Calculated properties

Within LAK on r²SCAN geometries, a Ga atom (bonded to 5 O at 1.88 to 2.12 Å) in amorphous indium gallium oxide with an atomic In:Ga ratio of 3:1 (defect-free, melt-quenched sample 1) (remark: such values missed their lab check; a learned potential made the glass) is found to have a quadrupole coupling C_Q of ⁷¹Ga of -17.9 MHz.
Within HSE06 on r²SCAN geometries, a Ga atom (bonded to 5 O; 3.07 Å from the defect) at interstitial H (charge +1; as a hydroxyl; nearest metals Ga at 2.4 Å, In at 2.6 Å, In at 2.8 Å, Zn at 2.9 Å and Ga at 3.1 Å) in amorphous InGaZnO4 (cooled at 270 K/ps) (remark: such values missed their lab check; a learned potential made the glass) is found to have a quadrupole coupling C_Q of ⁷¹Ga of -17.2 MHz.
A Ga atom (bonded to 4 O; 3.72 Å from the defect) at an O vacancy (charge +2; the missing O was bonded to 2 Ga and 2 Zn; nearest metals Ga at 1.8 Å, Ga at 2.4 Å, Zn at 2.5 Å, Zn at 2.8 Å and Zn at 2.8 Å) in amorphous gallium zinc oxide with an atomic Ga:Zn ratio of 1:1 was studied in HSE06 on r²SCAN geometries (remark: such values missed their lab check; a learned potential made the glass; includes a lasting rearrangement of the glass), where its quadrupole coupling C_Q of ⁷¹Ga equals -18.4 MHz.
A Ga atom (bonded to 4 O; 3.32 Å from the defect) at interstitial H (charge +1; as a hydroxyl; nearest metals In at 2.5 Å, Zn at 2.5 Å, Zn at 2.5 Å, Ga at 2.9 Å and In at 3.2 Å) in amorphous In-Ga-Zn oxide (In:Ga:Zn = 1:1:2) was studied in LAK on r²SCAN geometries (remark: such values missed their lab check; a learned potential made the glass; the sign means little, as η is near 1), where its quadrupole coupling C_Q of ⁷¹Ga equals 13.4 MHz.
Within LAK on r²SCAN geometries, a Ga atom (bonded to 4 O and 1 H; to 5 O without the defect; 1.73 Å from the defect) at an O vacancy holding one H (charge +1; as H on metal; the missing O was bonded to 3 Ga; nearest metals Ga at 1.7 Å, Ga at 1.8 Å, Ga at 2.4 Å, Ga at 3.0 Å and Ga at 3.1 Å) in Ga$_{2}$O$_{3}$ in the amorphous phase (remark: such values missed their lab check; a learned potential made the glass; includes a lasting rearrangement of the glass) is found to have a quadrupole coupling C_Q of ⁷¹Ga of 20.8 MHz.
A Ga atom (bonded to 5 O; 2.65 Å from the defect) at interstitial H (charge -1; as a hydroxyl; nearest metals Zn at 2.2 Å, Ga at 2.5 Å, Ga at 2.7 Å, In at 2.8 Å and Ga at 3.0 Å) in In-Ga-Zn oxide (amorphous, 1:3:2 metal atomic ratio) was studied in HSE06 on r²SCAN geometries (remark: such values missed their lab check; a learned potential made the glass; it may ionize in a larger cell; metals trap two of the electrons, and in HSE06 such forms are almost never as stable as charge +1; includes a lasting rearrangement of the glass), where its quadrupole coupling C_Q of ⁷¹Ga equals 23.4 MHz.
Within HSE06 on r²SCAN geometries, a Ga atom (bonded to 4 O; 1.77 Å from the defect) at an O vacancy (charge +2; the missing O was bonded to 2 In and 1 Ga; nearest metals Ga at 1.8 Å, In at 2.5 Å, In at 2.6 Å, In at 2.9 Å and In at 3.4 Å) in amorphous indium gallium oxide with an atomic In:Ga ratio of 2:1 (remark: such values missed their lab check; a learned potential made the glass; includes a lasting rearrangement of the glass) is found to have a quadrupole coupling C_Q of ⁷¹Ga of 23.4 MHz.
Within LAK on r²SCAN geometries, a Ga atom (bonded to 5 O; 3.78 Å from the defect) at interstitial H (charge -1; as a hydroxyl; nearest metals Ga at 2.4 Å, Ga at 2.5 Å, In at 2.6 Å, Ga at 2.7 Å and In at 2.9 Å) in In-Ga-Zn oxide (amorphous, 1:4:1 metal atomic ratio) (remark: such values missed their lab check; a learned potential made the glass; metals trap two of the electrons, and in HSE06 such forms are almost never as stable as charge +1; includes a lasting rearrangement of the glass) is found to have a quadrupole coupling C_Q of ⁷¹Ga of 18.8 MHz.